With DD-PBE0 on HSE06 geometries, we obtain for a vacancy of Ga next to a vacancy of P in zinc-blende GaP (space group F-43m) (charge -1, spin 1/2, about Cs symmetry) (remark: this charge is never the stable one) a N↑ − N↓ summed over all Ga atoms of 0.73 electrons and a N↑ − N↓ summed over all P atoms of 0.27 electrons.
With HSE, we obtain for V_{Ga} in wurtzite gallium(III) nitride (space group P63mc) (spin-1/2 center with charge -2, near-Cs symmetry) a N↑ − N↓ summed over all Ga atoms of -0.01 electrons and a N↑ − N↓ summed over all N atoms of 1.01 electrons.
With r2SCAN on HSE06 geometries, we obtain for a nearest-neighbor Sn_{Ga}–V_{Ga} pair in indium gallium zinc oxide (InGaZnO4) (space group P2/m) (row-ordered Ga/Zn, q = -1, S = 1/2, approximately C1 symmetry) (remark: this charge is never the stable one) a N↑ − N↓ summed over all Ga atoms of -0.01 electrons, a N↑ − N↓ summed over all In atoms of 0.00 electrons, a N↑ − N↓ summed over all O atoms of 0.96 electrons, a N↑ − N↓ summed over all Sn atoms of 0.00 electrons and a N↑ − N↓ summed over all Zn atoms of 0.05 electrons.
With PBEsol on HSE06 geometries, we obtain for a nearest-neighbor Ga_{Si}–N_{O} pair in α-quartz silicon dioxide (q = -1, S = 1/2, approximately C1 symmetry) a N↑ − N↓ summed over all Ga atoms of 0.00 electrons, a N↑ − N↓ summed over all N atoms of 0.86 electrons, a N↑ − N↓ summed over all O atoms of 0.11 electrons and a N↑ − N↓ summed over all Si atoms of 0.02 electrons.
Calculations on a nearest-neighbor Ga_{Si}–V_{Si} pair in diamond cubic elemental silicon (space group Fd-3m) (charge q = -1, electron spin 1, symmetry ≈ C_3v) with r2SCAN on HSE06 geometries yield a N↑ − N↓ summed over all Ga atoms of -0.01 electrons and a N↑ − N↓ summed over all Si atoms of 2.01 electrons.
Calculations on Zn_{Ga} in beta-gallia (charge +1, spin 1, on the Ga site with 4 O at a mean 1.84 Å, about Cs symmetry) with r2SCAN on HSE06 geometries yield a N↑ − N↓ summed over all Ga atoms of -0.05 electrons, a N↑ − N↓ summed over all O atoms of 2.03 electrons and a N↑ − N↓ summed over all Zn atoms of 0.02 electrons.
With DD-PBE0 on HSE06 geometries, we obtain for Ga_{In} in bixbyite indium sesquioxide (+1 charge state, spin-1/2, at the In site with 6 O neighbors at an average distance of 2.18 Å, near-C1 symmetry) a N↑ − N↓ summed over all Ga atoms of -0.01 electrons, a N↑ − N↓ summed over all In atoms of -0.03 electrons and a N↑ − N↓ summed over all O atoms of 1.03 electrons.